Calculated properties

According to harmonic transition-state theory on RPBE//rev-vdW-DF2, cyclo[C(CHC)CH(O)CHCHCH](ads) + O(ads) → cyclo[C(CHC)CH(O)CHCCH](ads) + OH(ads) on Rh(100) has a common logarithm of the rate constant of the forward reaction in s⁻¹ per site, at 200 °C and unit coverages of -1.5, a common logarithm of the rate constant of the forward reaction in s⁻¹ per site, at 300 °C and unit coverages of 0.9, a common logarithm of the rate constant of the forward reaction in s⁻¹ per site, at 400 °C and unit coverages of 2.7 and a log10 kb (s⁻¹ per site, unit coverages) at 300 °C of 5.0.
According to DFT (r2SCAN), a Zn atom (bonded to 4 O; 2.34 Å from the defect) at an O vacancy holding one H (charge -1; as H on metal; the missing O was bonded to 1 In, 1 Ga and 2 Zn; nearest metals Zn at 1.9 Å, Zn at 2.0 Å, Ga at 2.0 Å, In at 2.2 Å and Zn at 2.8 Å) in amorphous oxide with a metal composition of In:Ga:Zn = 1:3:6 (remark: not checked against measurements; a learned potential made the glass; it may ionize in a larger cell; metals trap two of the electrons, and in HSE06 such forms are almost never as stable as charge +1; without the cell's charged background, about 0.2 eV higher per unit of positive charge; with the core hole its sign may differ) has a ΔEB(Zn 1s, initial state) with respect to the pristine-film Zn average of 0.28 eV and a Zn 1s binding energy shift without final-state effects, relative to the same atom in the absence of the defect of -0.04 eV.
At the HSE06 on r²SCAN geometries level, a Zn atom (bonded to 4 O at 1.91 to 2.12 Å) in amorphous oxide with a metal composition of In:Ga:Zn = 5:1:3 (quenched, defect-free, sample ID 6) (remark: such values missed their lab check; a learned potential made the glass) shows a ⁶⁷Zn NMR quadrupolar coupling parameter C_Q of 26.4 MHz.
According to LAK on r²SCAN geometries, an In atom (bonded to 6 O; 2.37 Å from the defect) at an O vacancy holding one H (charge +1; as H on metal; the missing O was bonded to 4 In; nearest metals In at 2.3 Å, In at 2.4 Å, In at 2.5 Å, In at 2.5 Å and In at 3.0 Å) in In2O3 in the amorphous phase (remark: such values missed their lab check, which had only other elements; a learned potential made the glass; the sign means little, as η is near 1) has a nuclear quadrupole interaction constant C_Q(¹¹⁵In) of 97 MHz.
At the r²SCAN+rVV10 on rescaled r²SCAN geometries level, an O interstitial (O_{i}) in W2C (ditungsten carbide) (P-31m) (at 1 bar O2, assuming no compound formation) (remark: not checked against measurements; beyond the dilute limit, so only a formal value) shows a log10 of the equilibrium concentration of dissolved O in atoms per host atom at 100 °C of 2.6 and a log10 of the equilibrium concentration of dissolved O in atoms per host atom at 400 °C of -0.8.
At the DD-r²SCAN level, Fe at the Ti position (FeTi) in anatase (titanium dioxide) (spin state with total moment 4 μB for defect charge +2 and 3 μB for defect charge +1) (remark: the same atoms are lower as another defect; the spin is unsure; such values missed their lab check) shows an emission FWHM at 0 K for electron capture in charge state +2 of 0.59 eV.
According to BEEF-vdW on rev-vdW-DF2 geometries, an ordered monolayer of the phosphonic acid C12H11O3P (R-PO(OH)2 → RPO3H* + ½ H2, R = biphenyl-4-yl) on bare Ta(110) (5.21 molecules per nm², 2 per cell) (remark: not checked against measurements; a proton has passed between the heads, so the equation gives their average form) has an average reaction energy per adsorbate (uncoated surface and gas as reference, negative = favourable) of -2.18 eV.
According to HSE06-D3(BJ)//r²SCAN+rVV10, the etch step (*Si)SiCl3 + *Ge-Cl → *Si-*Ge + SiCl4(g), where the two that stay were already bonded before the step (SiCl4 leaving, with a neighbour's Cl; once the site has reacted with 2 HCl) on Si0.5Ge0.5(100)-(2×1), with one Cl on each dimer atom (at the Si that starts bonded to Cl at 2.04, Cl at 2.04, Cl at 2.04 and Si at 2.38 Å, whose 2.38 Å bond breaks, 1.22 nm² cell) (remark: includes the strain of a crowded layer; its k-points omit Γ, so the gap may be too wide; may include the relief of strain in an etched pit; one random arrangement of the alloy) has a calculated band gap Eg of the thin slab after reaction (surface states included, any gas-phase product removed) of 1.52 eV, a position of the slab's highest occupied electronic level after the step and loss of any gaseous product (vacuum level set to zero) of -6.48 eV and a lowest unoccupied orbital energy ε_LUMO of the slab relative to E_vac (post-step, any volatile product removed) of -4.96 eV.
At the DFT (r2SCAN) level, Ge at the Si position complexed with the O vacancy (GeSi–VO) in α-quartz silica (total magnetic moment 1 μB for q = +1 and 0 μB for q = 0, metastable configuration at q = +1) (remark: one charge is never the lowest (negative U); such energies were too low in their lab check) shows a classical (Franck-Condon) emission energy for radiative electron capture at charge +1 of 4.15 eV and a vertical photoionisation energy for hole release from charge state +1 of 2.46 eV.
At the ωB97M-V/SMD//B3LYP-D4 level, the corner-site Si(OH)-Si bond of a Si10 cluster model of H-terminated Si(111), oxidized in water by a H2O2 + NH3 mixture (multi-step oxidation pathway, 3 extra explicit waters, 1 mol L⁻¹ pre-associated etchant) (remark: this method missed its lab check; rough, as its top isn't a saddle) shows a Gibbs free energy barrier at 25 °C (largest rise from the reactants or any preceding minimum) of 59.3 kJ mol⁻¹ and a lg(k/s⁻¹) per bond from Eyring theory at 25 °C and c(preassociated etchant) = 1 mol/L of 2.4.
According to ωB97X-D3(BJ), the reactant complex of the gas-phase insertion Ta(CH3)3Cl2 + SiHCl → Ta(SiHCl2)(CH3)3Cl (singlet) has a tantalum–chlorine distance for the bond that the reaction cleaves of 2.52 Å, a tantalum-chlorine bond order from Mayer analysis for the bond that the reaction breaks of 0.57, a separation of the tantalum and silicon atoms between which the reaction forms a bond of 3.20 Å, a Mayer bond order for the tantalum–silicon bond established in the course of the reaction of 0.21, a separation of the silicon and chlorine atoms between which the reaction forms a bond of 2.29 Å and a Mayer bond order for the silicon–chlorine bond established in the course of the reaction of 0.69.
At the HSE06-D3(BJ)//r²SCAN+rVV10 level, the reaction AlH2* + F* + SiH4(g) → AlH3* + SiH3F(g) at a top Al atom (originally bonded to 6 F) on 6-coordinate surface site on α-AlF3(01-12) (surface unit cell of 1.92 nm²) (remark: not checked against measurements) shows a reaction energy ΔE for taking up the ligand of 1.05 eV.
According to DFT (r2SCAN), ZrO2 (zirconia) (P21/c) (baddeleyite structure, a < b < c, β = 99°, (011)[100] shear, all other stress components relaxed) has a shear force per unit deformed area at 1.4% shear strain of 1.34 GPa, a shear force per unit deformed area at 3.5% shear strain of 3.30 GPa, a shear force per unit deformed area at 7% shear strain of 6.43 GPa, a shear force per unit deformed area at 10.5% shear strain of 9.28 GPa, a shear force per unit deformed area at 12.2% shear strain of 10.5 GPa and a shear force per unit deformed area at 14% shear strain of 11.6 GPa.
At the RPBE level, BAs (boron arsenide) (F-43m) (with an isotropic external pressure maintained at 4 GPa) shows a cell parameter a of 4.791 Å. Experimentally, BAs (cubic, F-43m) at ambient pressure has a = 4.777 Å (298 K).
According to RPBE//rev-vdW-DF2, the reaction Sc(Me-amd)Cp2* → Sc(Me-amd)(Cp)* + (Cp)* on Al/Sc-terminated Al3Sc(111) (Me-amd: N,N'-dimethylacetamidinate) (remark: this method puts whole depositions too far uphill) has an energy of reaction with all species adsorbed separately of -0.52 eV.
According to ωB97M-V/C-PCM//B3LYP-D4, the aqueous cleavage of the Si-N bond of SiCl(OH)2-NHSiH3 (a cluster model of nitride with leftover Cl) by HF with H3PO4 (associative route in 1 M pre-associated etchant with 3 extra explicit solvent waters) (remark: this method missed its lab check; the change with temperature is unreliable; ωB97M-V's Si-N barriers are far below those from measured etch rates) has a lg(k/s⁻¹) per bond from Eyring theory at 80 °C and c(preassociated etchant) = 1 mol/L of 3.4 and a lg(k/s⁻¹) per bond from Eyring theory at 160 °C and c(preassociated etchant) = 1 mol/L of 3.3.
At the ωB97M-V/C-PCM//B3LYP-D4 level, aqueous H2O2–HF oxidation of the Ge–H bond of GeH2(SiH3)–H as a molecular model of SiGe (3 extra waters included explicitly, relative to the preassociated etchant at 1 M, single-step oxidation path) (remark: this method missed its lab check; the change with temperature is unreliable; B3LYP-D4 and ωB97M-V disagree, so the saddle may be misplaced; probably too high, as this functional overestimates saddles with a long O-O bond; ωB97M-V's barriers for Ge and SiGe are far above those from measured etch rates) shows a lg(k/s⁻¹) per bond from Eyring theory at 80 °C and c(preassociated etchant) = 1 mol/L of -12.3.
At the DFT (r2SCAN) level, an O atom (bonded to 1 In, 1 Ga and 2 Zn at 1.86 to 2.40 Å) in amorphous oxide with a metal composition of In:Ga:Zn = 1:1:4 (quenched, defect-free, sample ID 6) (remark: such values missed their lab check; a learned potential made the glass) shows a nuclear quadrupole coupling constant C_Q of ¹⁷O of -3.30 MHz and a quadrupolar asymmetry of 0.57.
According to G0W0@ωB97X-D3(BJ)//ωB97X-D3(BJ), gaseous CoCp(N2) (name: (cyclopentadienyl)(dinitrogen)cobalt) (remark: not checked against measurements) has an EB of occupied level 19 (numbered from the HOMO, degenerate levels grouped) of 20.0 eV, an EB of occupied level 20 (numbered from the HOMO, degenerate levels grouped) of 22.1 eV, an EB of occupied level 21 (numbered from the HOMO, degenerate levels grouped) of 26.6 eV and an EB of occupied level 22 (numbered from the HOMO, degenerate levels grouped) of 34.7 eV.
According to binary-encounter-Bethe (BEB) theory on Hartree-Fock orbitals with an ωB97M-V threshold, gaseous Nb(O)H(OiPr)2 (name: hydridodiisopropoxooxoniobium) (remark: not checked against measurements) has a total electron impact ionisation cross-section at 12 eV of 0.156 Å², a total electron impact ionisation cross-section at 15 eV of 1.52 Å², a total electron impact ionisation cross-section at 20 eV of 6.31 Å², a total electron impact ionisation cross-section at 30 eV of 14.0 Å², a total electron impact ionisation cross-section at 50 eV of 21.0 Å² and a total electron impact ionisation cross-section at 70 eV of 23.1 Å².
At the DFT (r2SCAN) level, interstitial O paired with Si substituting for Al in RuAl (ruthenium aluminide) (Pm-3m) (CsCl prototype, 108-site cell, d = 1.74 Å, non-overlapping host neighbour shells, O neighbours: 1 Al + 4 Ru) shows an excess relaxation volume of the pair over the two separated defects combined of 0.8 Å3, a max. displacement of a matrix atom of 0.22 Å, a Si Bader charge of 1.35 e, a d_min(Si-Ru) of 2.34 Å, an off-center displacement of Si of 0.47 Å and an O Bader charge of -1.45 e.
At the r²SCAN-D4/SMD//B3LYP-D4 with 12 explicit outer waters level, the aqueous-phase reaction [TiO(H2O)5]²⁺ + C2H6O2 → [TiO(C2H6O2)(H2O)3]²⁺ + 2 H2O (ligand, in any protonation state: ethylene glycol) (remark: not checked against measurements, and ωB97M-V/SMD's mean absolute error on binding constants is 2.5 log units) shows a decadic logarithm of Keq at 25 °C of 2.2.
According to rev-vdW-DF2, (CH3)2NNH2 on iridium(111) with a Me-amd precoverage of 2.5 per nm² (1.61 nm² cell, Me-amd: N,N'-dimethylacetamidinate) (remark: this method missed its lab check on clean surfaces) has an adsorption energy E_ads (negative = bound) of -1.03 eV.
According to r²SCAN+rVV10, an O dangling bond (backed by one Al and one H) near the interface of amorphous Al2O3 on monolayer WSe2 (0.9 Å into the amorphous Al2O3 from interface 2, total charge 0, reaction: O-H → bare O + H on a nearby anion) (remark: one path at one site in one model; only H's modes are counted; not checked against measurements) has a ZPE correction to the forward barrier (H) of -0.125 eV, a change in forward barrier height due to zero-point energy, deuterated of -0.088 eV, a ZPE correction to the reverse activation energy (H) of -0.124 eV, a ZPE correction to the reverse activation energy (D) of -0.087 eV, a reaction-energy shift from zero-point motion for ¹H of -0.001 eV and a zero-point energy contribution to ΔE of reaction, with deuterium of -0.001 eV.
At the DFT (r2SCAN) level, an O vacancy–F complex in the interface region of Al2O3 on 4H-SiC(0001) (d = 0.8 Å into a-Al2O3 from interface 1, 4H-SiC(0001) Si face / a-Al2O3) (remark: one site in one model; one charge is only metastable; the glass itself may hold the carrier; includes a wider rearrangement of the stack; the same calculation in HSE06 missed its lab check) shows a Fermi level above the 4H-SiC VBM at which charge states +1 and 0 have equal formation energy of 3.17 eV.
According to DFT (r2SCAN), one additional La atom in an amorphous SiOₓ network with x = 1.75 (q = +1 e, averaged over the simulation cells) (remark: the glass is a bond-switching model) has a net spin moment at the migration saddle point of 0.0 μ_B, a La nearest-neighbor distance at the top of the migration barrier of 2.15 Å and a network deformation energy of the glass in the activated state of the diffusion hop of 6.10 eV.
According to r²SCAN+rVV10, an O atom (bonded to S and Zn of the surface) of reacted O3 (split into HO2 (with H from the slab, on S) and HOS (with SH from the slab, on Zn)) on zinc-blende ZnS(110) with one H2S per top-layer Zn, one third dissociated to SH + H (areal coverage of 0.82 per square nanometer) (remark: the surface is metastable, as it has a lower form; other products may be lower) has an interatomic distance of the O-S bond (adsorbate to substrate) of 1.50 Å, an interatomic distance of the O-Zn bond (adsorbate to substrate) of 2.08 Å and a z − z(top heavy atom of the adsorbate-free surface) of -0.4 Å.
At the collision-limit rate theory on r²SCAN-D4//ωB97X-D3(BJ) level, the gas-phase protolysis Hf(NH2)2I2 + NH3 → Hf(NH2)3I + HI (remark: the same calculation in ωB97M-V missed its lab check on rates; no saddle was found, and the real rate may be far lower; a second search found a slower path, over a saddle) shows an upper bound on log10(k∞/cm³ molecule⁻¹ s⁻¹) at 100 °C of -20.7, an upper bound on log10(k∞/cm³ molecule⁻¹ s⁻¹) at 200 °C of -18.2, an upper bound on log10(k∞/cm³ molecule⁻¹ s⁻¹) at 300 °C of -16.6 and an upper bound on log10(k∞/cm³ molecule⁻¹ s⁻¹) at 400 °C of -15.4.
At the r²SCAN with HSE06 band edges level, Se at the O position (SeO) in ferroelectric lithium niobate (R3c) (under the most favourable growth conditions for the dopant, Δμ_Se = -0.1 eV and Δμ_O = -3.02 eV relative to the elemental phases) (remark: not checked against measurements) shows a formation energy in the +4 charge state with the Fermi level at the valence band maximum of -7.81 eV, a formation energy in the +3 charge state with the Fermi level at the valence band maximum of -4.92 eV, a formation energy in the +2 charge state with the Fermi level at the valence band maximum of -3.09 eV, a formation energy in the +1 charge state with the Fermi level at the valence band maximum of -0.04 eV, a formation energy in the 0 charge state with the Fermi level at the valence band maximum of 2.62 eV and a defect formation energy at mid-gap of 1.94 eV.
At the DFT (r2SCAN) level, Hf at the Al position complexed with Sr at the La position (HfAl–SrLa) in rhombohedral lanthanum aluminate (R-3c) (most stable configuration of each charge state) (remark: rough, as the host's stress is far from linear; not checked against measurements) shows a relaxation volume ΔV_rel of the 0 charge state of 15.2 Å3, a rate of change of formation energy with (001) in-plane biaxial tensile strain at charge 0 of -301 meV/%, a strain sensitivity of the defect formation energy under [100] uniaxial tensile stress, signed minimum over orientations (q = 0) of -74 meV/% and a strain sensitivity of the defect formation energy under [100] uniaxial tensile stress, signed maximum over orientations (q = 0) of -60 meV/%.
At the r²SCAN-D4//ωB97X-D3(BJ) level, the gas-phase dissociation Co(acac)(CO) → Co(acac) + CO (acac: acetylacetonato) (remark: not checked against measurements) shows a dissociation energy at 0 K of 2.34 eV.
At the HSE06 ΔSCF level, a Ge atom (bonded to 3 Ge at 2.53 to 2.64 Å; 0.0 Å from the defect's centre; 0.5 Å into the Ge from the interface) at a Ge dangling bond (backed by three Ge) (charge -1; 0.5 Å into the Ge from the interface) in a stack of nitrided GeO2 on Ge(001) (remark: atoms' shifts narrowly missed their lab check; one small model of the interface) shows a defect-induced shift in the Ge 2p binding energy of the same atom of -0.98 eV.